Computed values

Formula; Theory; Remark; Result
Si₁₋ₓGeₓ (x = 0.90625)–GaAs₁₋ₓPₓ (x = 0.375) heterointerface grown on Ge(110); HSE06+SOC; -; "VBO (first layer − the second layer) 0.648 eV; theoretical E_g(first layer) 0.749 eV; theoretical E_g(second layer) 1.552 eV"
β-AlₓIn₁₋ₓGaO₃ (x = 0.75)–β-AlₓIn₁₋ₓGaO₃ (x = 0.5) heterointerface grown on β-Al₀.₇₅In₀.₂₅GaO₃(001); a dielectric-dependent hybrid+SOC; this method failed a lab check: barrier for holes; VBO (first layer − the second layer) -0.197 eV
AlₓGa₁₋ₓN (x = 0.9375)–GaN heterointerface grown on GaN(0001); HSE06+SOC; this method failed a lab check: barrier for holes; VBO (first layer − the second layer) -0.493 eV
KₓNa₁₋ₓSbO₃ (x = 0.5)–SrTiO₃ heterointerface grown on SrTiO₃(001); a dielectric-dependent hybrid+SOC; -; "VBO (first layer − the second layer) -0.970 eV; theoretical E_g(first layer) 2.540 eV; theoretical E_g(second layer) 3.447 eV"
BaₓPb₁₋ₓSnO₃ (x = 0.5)–BaHfₓSn₁₋ₓO₃ (x = 0.25) heterointerface grown on PbSnO₃(001); a dielectric-dependent hybrid+SOC; -; "VBO (first layer − the second layer) 0.488 eV; theoretical E_g(first layer) 3.056 eV; theoretical E_g(second layer) 4.805 eV"
ZnSe–GaAs₁₋ₓPₓ (x = 0.125) heterointerface grown on GaAs₀.₈₇₅P₀.₁₂₅(110); HSE06+SOC; -; "VBO (first layer − the second layer) -0.874 eV; theoretical E_g(first layer) 2.330 eV; theoretical E_g(second layer) 1.467 eV"
Ge–Al₀.₃₇₅Ga₀.₆₂₅P₀.₉₃₇₅Sb₀.₀₆₂₅ heterointerface grown on ZnS₀.₃₇₅Se₀.₆₂₅(110); HSE06+SOC; -; "VBO (first layer − the second layer) 1.195 eV; theoretical E_g(first layer) 0.554 eV; theoretical E_g(second layer) 1.941 eV"
InP–MgSe heterointerface grown on MgSe(110); HSE06+SOC; -; "VBO (first layer − the second layer) 1.447 eV; theoretical E_g(first layer) 1.271 eV; theoretical E_g(second layer) 3.523 eV"
KTaₓNb₁₋ₓO₃ (x = 0.75)–LaScO₃ heterointerface grown on KTa₀.₇₅Nb₀.₂₅O₃(001); a dielectric-dependent hybrid+SOC; -; "VBO (first layer − the second layer) -0.003 eV; theoretical E_g(first layer) 3.450 eV; theoretical E_g(second layer) 6.200 eV"
SrSnO₃–CaZrO₃ heterointerface grown on CaZrO₃(001); a dielectric-dependent hybrid+SOC; -; "VBO (first layer − the second layer) -0.231 eV; theoretical E_g(first layer) 4.443 eV; theoretical E_g(second layer) 6.155 eV"
β-Ga₂O₃–β-(AlₓGa₁₋ₓ)₂O₃ (x = 0.375) heterointerface grown on β-AlGaO₃(001); a dielectric-dependent hybrid+SOC; this method failed a lab check: barrier for holes; VBO (first layer − the second layer) 0.029 eV
SrSnₓTi₁₋ₓO₃ (x = 0.75)–PbZrO₃ heterointerface grown on Sr₀.₅Ca₀.₅Hf₀.₂₅Sn₀.₇₅O₃(001); a dielectric-dependent hybrid+SOC; -; "VBO (first layer − the second layer) -1.238 eV; theoretical E_g(first layer) 5.166 eV; theoretical E_g(second layer) 3.286 eV"